Simulation summary

Formula & Space group & Theory & Remark & Formation energy [eV/atom] & measured \\
\hline
BaCa$_2$Sb$_2$ & #164 & DFT (LDA) & - & -1.14 & - \\
defect chalcopyrite mercury thiogallate & - & DFT (r2SCAN) & doubtful: it includes the strain energy of another functional's geometry & -0.70 & - \\
half-Heusler CdLiN & #216 & PET-OMAD-S (machine-learned potential) & - & -0.02 & - \\
C$_2$MoV & #164 & DFT (r2SCAN) & - & -0.15 & - \\
AlBaGeH & #156 & DFT (PBEsol) & - & -0.57 & - \\
Zr3NbN4 & Cmmm & DFT (PBE) & - & -1.55 & - \\
OsRe$_3$ & #223 & WC & - & 0.22 & - \\
CHfN$_2$Zr$_2$ & #164 & DFT (PBE) & - & -1.59 & - \\
tetragonal lithium indium oxide & - & r²SCAN+rVV10 & doubtful: it includes the strain energy of another functional's geometry & -2.04 & - \\
T2-Al$_2$C$_2$Mg & - & DFT (PBEsol) & - & -0.09 & - \\
rocksalt titanium monocarbide & - & DFT (PBEsol) & - & -0.92 & formation enthalpy -184.1 kJ/mol (NaCl type, 298 K) \\
Au$_2$CuIn & #187 & DFT (PBEsol) & - & 0.03 & - \\
AlGaN$_3$Sc & #156 & DFT (r2SCAN) & - & -1.20 & - \\
BGaPSb & #156 & DFT (PBEsol) & - & -0.02 & - \\
ordered Zr$_{0.25}$Ti$_{0.75}$N & #221 & DFT (r2SCAN) & - & -1.88 & - \\
TiNi2Pt & Fm-3m & SevenNet-0 (machine-learned potential) & - & -0.54 & - \\
B$_2$InP$_3$ & #119 & DFT (PBEsol) & - & -0.05 & - \\
NaNbO$_2$ & #194 & DFT (PBEsol) & - & -2.36 & - \\
CaCSe3 & R-3c & DFT (PBEsol) & - & -0.30 & - \\
magnesium metagermanate & #167 & DFT (PBEsol) & - & -2.06 & MgGeO3 (phase not stated): formation enthalpy -1208.3 kJ/mol (298 K) \\
HgS$_3$Zn$_2$ & #156 & DFT (LDA) & - & -0.65 & - \\
rock-salt SrO & Fm-3m & DFT (PBEsol) & - & -2.83 & formation enthalpy -592 kJ/mol (NaCl type, 298 K) \\
HfTiN2 & P4/nmm & PW91 & doubtful: it includes the strain energy of another functional's geometry & -1.76 & - \\
AuCu3-type YIn3 & Pm-3m & PET-OMAD-S (machine-learned potential) & - & -0.49 & - \\
Rb6Te2Se & Immm & PET-OMAD-S (machine-learned potential) & - & -1.00 & - \\
Li3Ca & Pm-3m & DFT (r2SCAN) & doubtful: it includes the strain energy of another functional's geometry & 0.06 & - \\
N$_2$TaW & #156 & PET-OMAD-S (machine-learned potential) & - & -0.53 & - \\
InVNAs & P3m1 & DFT (LDA) & doubtful & -0.31 & - \\
Mo$_3$Ni & #221 & MACE-MPA-0 (machine-learned potential) & - & 0.09 & - \\
AgCu$_2$Ru & #156 & vdW-DF2 & - & 0.25 & - \\
K$_4$Mg$_4$P$_3$Sb & #107 & DFT (PBEsol) & - & -0.62 & - \\
AuGeLu & #186 & DFT (PBE) & - & -0.75 & - \\